Computed values

We ran rev-vdW-DF2 on subsurface N interstitial in Si-terminated C49-TiSi₂(021) (axes a < c < b, 1.2 N atoms/nm², most stable site up to 2.37 Å deep) (remark: the real surface would probably be partly covered by its own adatoms) and found that its wavenumber ν̃ of the lowest of three localised nitrogen vibrations in a static lattice is 411 cm⁻¹, its middle of the three vibrational frequencies of N (host atoms fixed) is 557 cm⁻¹ and its frequency ν of the stiffest of the three localized N modes with the host held fixed is 641 cm⁻¹.

When the transition state for diffusion of N into the Al-terminated NiAl(100) surface (the most weakly bound atom of an adsorbed layer of 10.6 N atoms/nm² (7 per cell), with the others left on the surface, between its most stable site up to 2.15 Å deep and that 2.15 to 4.3 Å deep) is calculated with rev-vdW-DF2, the lower of the two N vibrational frequencies perpendicular to the path (host atoms fixed) is 464 cm⁻¹ and the ν⊥(N) (higher of two modes perpendicular to the path, fixed host) is 760 cm⁻¹.